DFT results

formula & space group & case & functional & electronic density of states near the Fermi level (within about 0.4 eV) [states/eV per atom] \\
\hline
PtCuAl4 & I422 & In substituting for Al, 6.25% In & DFT (PBE) & 0.375 \\